First-principles data

- MgHfRh2 [P4/mmm]: r2SCAN plasma frequency 2.95 eV, rms Fermi velocity 6.64 ×10⁵ m/s, resistivity times mean free path 38.8 ×10⁻¹⁶ Ω m², lowest plasma frequency 2.83 eV, highest plasma frequency 3.00 eV, resistivity times mean free path along best axis 38.6 ×10⁻¹⁶ Ω m²
- LiMg4PdAu2 [R-3m]: r2SCAN plasma frequency 5.95 eV, rms Fermi velocity 8.65 ×10⁵ m/s, resistivity times mean free path 13.2 ×10⁻¹⁶ Ω m², lowest plasma frequency 4.91 eV, highest plasma frequency 6.41 eV, resistivity times mean free path along best axis 11.8 ×10⁻¹⁶ Ω m²
- Ag2PO4 [P21/m, no. 11]: r2SCAN plasma frequency 0.96 eV, rms Fermi velocity 1.49 ×10⁵ m/s, resistivity times mean free path 89.9 ×10⁻¹⁶ Ω m², lowest plasma frequency 0.82 eV, highest plasma frequency 1.06 eV, resistivity times mean free path along best axis 79.3 ×10⁻¹⁶ Ω m²
- HfZrNi4Ga2 [P-6m2]: r2SCAN plasma frequency 4.42 eV, rms Fermi velocity 4.18 ×10⁵ m/s, resistivity times mean free path 11.3 ×10⁻¹⁶ Ω m², lowest plasma frequency 3.51 eV, highest plasma frequency 4.81 eV, resistivity times mean free path along best axis 9.79 ×10⁻¹⁶ Ω m²
- Mg6Pd2Ag [P-3m1]: r2SCAN plasma frequency 7.19 eV, rms Fermi velocity 10.4 ×10⁵ m/s, resistivity times mean free path 10.1 ×10⁻¹⁶ Ω m², lowest plasma frequency 6.86 eV, highest plasma frequency 7.35 eV, resistivity times mean free path along best axis 9.76 ×10⁻¹⁶ Ω m²
- Mg2YSi2 [I4/mmm, no. 139]: r2SCAN plasma frequency 4.83 eV, rms Fermi velocity 6.88 ×10⁵ m/s, resistivity times mean free path 15.4 ×10⁻¹⁶ Ω m², lowest plasma frequency 4.15 eV, highest plasma frequency 5.97 eV, resistivity times mean free path along best axis 10.6 ×10⁻¹⁶ Ω m²
- GaIr4Ba2Ge4 [Cmcm, no. 63]: r2SCAN plasma frequency 2.36 eV, rms Fermi velocity 3.73 ×10⁵ m/s, resistivity times mean free path 34.7 ×10⁻¹⁶ Ω m², lowest plasma frequency 1.57 eV, highest plasma frequency 2.67 eV, resistivity times mean free path along best axis 27.6 ×10⁻¹⁶ Ω m²
- Pt4Mg2Si3 [Cmce, no. 64]: r2SCAN plasma frequency 4.68 eV, rms Fermi velocity 6.31 ×10⁵ m/s, resistivity times mean free path 15.4 ×10⁻¹⁶ Ω m², lowest plasma frequency 4.09 eV, highest plasma frequency 5.40 eV, resistivity times mean free path along best axis 12.3 ×10⁻¹⁶ Ω m²